r2SCAN meta-GGA gives rubidium indium diselenide in No. 122 a net magnetization of 0.00 μ_B/atom. r2SCAN+rVV10 predicts that ε-bismuth(III) oxide in No. 56 has a net magnetization of 0.00 μ_B/atom.